First-principles data

MoOF4 adsorbed on Mo(110) with a precoverage of 10.7 NH nm⁻² (A = 1.12 nm²) was studied in rev-vdW-DF2, where its net charge of the adsorbed species by Bader analysis equals -1.82 e, its ΔΦ (after minus before adsorption) equals 1.56 eV and its highest harmonic vibrational frequency of the adsorbate equals 574 cm⁻¹.